First-principles data

According to PBEsol, CdZnS$_{2}$ (P3m1) (+1.5% equibiaxial strain in (0001)) has an electron effective mass m* of 0.13 m_0.
According to PBEsol, CdS (cadmium sulfide) (P3m1) (+1.5% equibiaxial strain in (0001)) has an electron effective mass m* of 0.11 m_0. As measured, unstrained CdS (phase not stated) has an electron mass of 0.2 m_e (isotropic).
At the mBJ level, In$_{2}$GaAlO$_{6}$ (R3) (uniaxial [0001] strain of +1%) shows an electron effective mass m* of 0.33 m_0.
According to PBEsol, ScInN$_{2}$ (R-3m) has an electron effective mass m* of 0.69 m_0.
At the PBE level, WMo$_{3}$Te$_{8}$ (Imm2) (remark: doubtful) shows an electron effective mass m* of 0.48 m_0.
According to PBEsol, Ba$_{3}$ZrTi$_{2}$O$_{9}$ (P4mm) has an electron effective mass m* of 0.64 m_0.
According to PBEsol, ScGaAl2N4 (Cm) (at 10 GPa) has an electron effective mass m* of 0.30 m_0.
At the revTPSS level, HfSnO4 (P-4m2) (at 3 GPa) shows an electron effective mass m* of 0.28 m_0.